Computed values

When CrCu47Sn16 (Cm) is calculated with r2SCAN, the density is 9.08 g/cm3, the energy above the convex hull of competing phases is 35 meV/atom, the E<sub>coh</sub> is 3.69 eV atom⁻¹ and the N(E<sub>F</sub>) is 0.26 per eV per atom.